Ca<sub>3</sub>Cu<sub>2</sub>Al<sub>9</sub> (space group Immm) was studied in r2SCAN, where its hyperbolic bandwidth equals 0.00 eV and its avg. Im ε<sub>inter</sub> for λ from 800 to 2500 nm equals 38.